CuAu-I ordered GaInAs2, silicon dopant on an indium site paired with the hydrogen interstitial, an ordered alloy, in its lowest form at each charge
functional: HSE06
remark: the pair may not be bound; not checked against measurements
transition level above valence band (+2/0): 0.35 eV
pressure coefficient of the transition level's height above the valence band (+2/0): -49 meV/GPa
pressure coefficient of the transition level's depth below the conduction band (+2/0): 153 meV/GPa

amorphous oxide of In and Zn in the atomic ratio 5:1, O atom (neighbours Zn at 1.98 Å (which has 4 O), In at 2.09 Å (6 O), In at 2.14 Å (4 O), In at 2.58 Å (5 O); 3.72 Å from the defect) at an O vacancy holding two H (charge 0; as two H on metals; the missing O was bonded to 4 In and 1 Zn; nearest metals Zn at 1.7 Å, In at 2.4 Å, In at 2.6 Å, In at 2.7 Å and In at 2.7 Å)
functional: HSE06 ΔSCF on r2SCAN geometries
remark: not checked against measurements; a learned potential made the glass
core-level O 1s binding-energy shift (relative to its element's mean in the defect-free film): 0.01 eV

bare InP(110), Cl atom (in ClMoO2; bonded to Mo) of the adsorbed product of the step MoO2Cl2 → MoO2Cl* + Cl*, coverage 0.68 per nm²
functional: PBEsol ΔSCF on r2SCAN+rVV10 geometries
remark: its lab check passed, but had no case like this; the product may have lower forms; less sure, as electrons probably drifted into a level that the hole pulls down
core-level Cl 2p3/2 binding energy (from the vacuum level of the adsorbate-free surface, calibrated to one measured line): 204.27 eV

gas-phase dissociative ionization e⁻ + HfCp2F2 → HfCpF2⁺ + Cp + 2 e⁻
functional: ωB97M-V//ωB97X-D3(BJ)
remark: not checked against measurements
thermochemical threshold energy at 0 K: 10.74 eV

two-atom system of uncharged Sn and I in free space, lowest electronic state found, classical scattering by the repulsive part of the potential, I striking Sn at rest, by laboratory energy
functional: scalar-relativistic r2SCAN
remark: not checked against measurements
nuclear stopping cross section (at 207 eV): 602 eV Å²
nuclear stopping cross section (at 621 eV): 1160 eV Å²
nuclear stopping cross section (at 2069 eV): 2190 eV Å²
nuclear stopping cross section (at 6207 eV): 3510 eV Å²

two-atom system of uncharged Mg and Al in free space, lowest electronic state found, head-on collision, by centre-of-mass energy
functional: scalar-relativistic CCSD(T)
remark: not checked against measurements
distance of closest approach (at 1 eV): 2.154 Å
distance of closest approach (at 3 eV): 1.898 Å
distance of closest approach (at 10 eV): 1.488 Å
distance of closest approach (at 30 eV): 1.103 Å
distance of closest approach (at 100 eV): 0.801 Å
distance of closest approach (at 300 eV): 0.588 Å

the gas-phase dissociative ionization e⁻ + MnO(OH)2 → Mn(OH)2⁺ + O + 2 e⁻
functional: B2GP-PLYP-D3(BJ)//ωB97X-D3(BJ)
remark: not checked against measurements; spin-contaminated
thermochemical threshold energy at 0 K: 11.62 eV

Ruddlesden-Popper Sr3Ti2O7 with 1 K for Sr and 1 Ta for Ti in 2 formula units, lowest arrangement found, stress-free, space group Amm2, the ideal Ruddlesden-Popper cell's axes a ≤ b, single domain at 0 K and fixed strain
functional: PBEsol
remark: the same calculation in r2SCAN+rVV10 missed its lab check; a very soft mode makes the permittivity uncertain along one axis; the cell is polar, so this may be a frozen ferroelectric's response; its symmetry isn't settled
lowest principal static permittivity: 22.3
middle principal static permittivity: 209
highest principal static permittivity: 228

gaseous Hf(OiPr)4, name: tetraisopropoxohafnium
functional: binary-encounter-Bethe (BEB) theory on Hartree-Fock orbitals with an ωB97M-V threshold
remark: not checked against measurements; Hartree-Fock's electronic state may differ from DFT's
electron-impact ionization rate coefficient (Maxwellian electrons, kT = 2 eV): 6.7e-16 m³/s
electron-impact ionization rate coefficient (Maxwellian electrons, kT = 3 eV): 6e-15 m³/s
electron-impact ionization rate coefficient (Maxwellian electrons, kT = 5 eV): 4.4e-14 m³/s
electron-impact ionization rate coefficient (Maxwellian electrons, kT = 10 eV): 2.5e-13 m³/s

C dangling bond (backed by three Si, a C adatom over a second-layer C) near the interface of nitrided SiO2 on the polar faces of 4H-SiC, 0.4 Å into the amorphous SiO2 from interface 1, the Si face, (0001), of 4H-SiC against nitrided SiO2
functional: HISS
remark: one site in one model; shallow levels aren't counted
stable charge with the Fermi level at the VBM of 4H-SiC: 1 e
stable charge with the Fermi level at the CBM of 4H-SiC: 0.00 e

adsorbate-free β-Si3N4(0001), Cl atom (bonded to B, and to Si of the surface; one of 3 alike) of intact adsorbed BCl3, coverage 0.67 per nm²
functional: r2SCAN on r2SCAN+rVV10 geometries
remark: the surface is metastable, as it has a lower form; at best metastable, as a reacted form is lower
Bader charge of Cl (ground state): -0.67 e
Bader charge of Cl (with the core hole, counting its charge): 0.01 e
adsorbate's gain of Bader electrons with the core hole (which overstates the charge transfer): 0.23

the gas-phase dissociation BCl(NMe2)⁻ → B(NMe2) + Cl⁻
functional: ωB97M-V//ωB97X-D3(BJ)
remark: not checked against measurements
dissociation energy at 0 K: 0.71 eV

CH3Cl* → CH3* + Cl* on the Si-terminated (10-11) surface of hexagonal MoSi2
functional: optB88-vdW//rev-vdW-DF2
remark: the same calculation in rev-vdW-DF2 missed its lab check
activation barrier from the adsorbed reactant: 0.97 eV
energy of the transition state relative to the gas-phase reactant: 0.57 eV

TiN(111), with a full layer of O in the places of the next N, and H on one O in three, reaction O-H* + CoCp2 → O-Co(C5H5)* + CpH (CoCp2 = bis(cyclopentadienyl)cobalt), 0.93 nm² cell, gas at 10 Pa
functional: transition-state theory on optB88-vdW//r2SCAN+rVV10
remark: r2SCAN+rVV10 missed its lab check on sticking probabilities; from a constrained structure, not a true saddle; with estimated vibrations
Arrhenius activation energy of the reaction from the adsorbed state (250 °C): 1.00 eV
log10 of the rate constant of the reaction from the adsorbed state in s⁻¹ (250 °C): 3.9
log10 of the reaction probability per collision (250 °C): -4.7

Al substituting for N in free-standing single-layer h-BN
functional: rev-vdW-DF2
remark: the same atoms are lower as another defect; depends on the cell's size; a lower bound, as the guest's own compounds aren't counted; not checked against measurements
formation energy when neutral (B-rich, with Al from fcc Al): 6.15 eV
formation energy when neutral (N-rich, with Al from fcc Al): 8.70 eV

methylated amorphous SiO2 with 2.8 Si-CH3/nm² and 1.4 OH/nm² (model of SiOCH), reaction C2F3O2* + H2 → CF3COOH + H* at a full inhibitor layer of CF3COOH (bound by CF3COOH + OH* → C2O2F3* + H2O; 0.7 per nm²), 1.45 nm² cell
functional: optB88-vdW//r2SCAN+rVV10
remark: r2SCAN+rVV10 missed its lab check on layers' densities and losses; one patch of a glass that a learned potential made; the slab may have a lower form
activation barrier (from the adsorbed state): 1.88 eV
transition-state energy (relative to the separated reactants): 1.73 eV
reaction energy (from the separated reactants to the adsorbed products): 0.66 eV
reaction energy (from the separated reactants to the separated products): 1.11 eV
desorption energy of the gaseous product: 0.44 eV

pristine W(110), reaction Ta(NMe2)5 → Ta(NMe2)4* + NMe2* (Ta(NMe2)5 = pentakis(dimethylamido)tantalum), 1.13 nm² cell
functional: RPBE//r2SCAN+rVV10
remark: r2SCAN+rVV10 missed its lab check on barriers; the adsorbed molecule has a nearly broken bond
activation barrier (from the adsorbed state): -0.05 eV

TiO2 (anatase, 8 f.u.) with Ti partially replaced by 1 B and 1 Ta, lowest arrangement found, stress-free, space group P1, the ideal anatase cell's axes a ≤ b
functional: r2SCAN+rVV10
remark: not checked against measurements; the cell is polar, so this may be a frozen ferroelectric's response; includes local shifts around the defects
ionic polarization from formal charges: 21.3 μC/cm²

the aqueous conversion of [Zn(P2O7)(H2O)4]²⁻ (octahedral, singlet, ligand bound by 2 phosphoryl O) to [Zn(P2O7)(H2O)3]²⁻ (trigonal bipyramidal, singlet, ligand bound by 2 phosphoryl O), balanced by liquid water; ligand, in any protonation state: pyrophosphate
functional: PBE0-D3(BJ)/SMD//B3LYP-D4 with no outer waters
remark: not checked against measurements
standard Gibbs energy change at 25 °C: 0.7 kJ/mol

amorphous oxide of In and Zn in the atomic ratio 1:3, Zn atom (bonded to 5 O; 1.84 Å from the defect) at an O vacancy (charge 0; the missing O was bonded to 1 In and 3 Zn; nearest metals In at 1.7 Å, Zn at 1.8 Å, Zn at 1.9 Å, Zn at 2.3 Å and Zn at 3.4 Å)
functional: LAK on r2SCAN geometries
remark: such values missed their lab check; a learned potential made the glass
quadrupole coupling C_Q of ⁶⁷Zn: 10.3 MHz

amorphous oxide with a metal composition of In:Ga:Zn = 1:3:2, O atom (bonded to 1 In, 1 Ga and 1 Zn; 3.26 Å from the defect) at interstitial H (charge +1; as a hydroxyl; nearest metals Ga at 2.4 Å, Zn at 2.5 Å, Ga at 2.9 Å, In at 3.0 Å and In at 3.0 Å)
functional: LAK on r2SCAN geometries
remark: such values missed their lab check; a learned potential made the glass
quadrupole coupling C_Q of ¹⁷O: 4.22 MHz

Si0.5Ge0.5(100)-(2×1), with one H on each dimer atom, band of the Si-H stretch of SiH bonded to Ge and two Si (mixed with the Si-H stretch of SiH bonded to two Ge and Si; one mode per cell), 1.2 nm² cell
functional: rev-vdW-DF2
remark: one random arrangement of the alloy
harmonic wavenumber: 2078 cm-1

gaseous c-C3F6, name: hexafluorocyclopropane
functional: binary-encounter-Bethe (BEB) theory on Hartree-Fock orbitals with an ωB97M-V threshold
peak total electron-impact ionization cross section: 9.66 Å²

InCl(OH2) + Cl⁻ channel of DEA to gaseous InCl2(OH2)
functional: PBE0-D3(BJ)//ωB97X-D3(BJ)
remark: not checked against measurements
thermochemical threshold energy at 0 K: -1.37 eV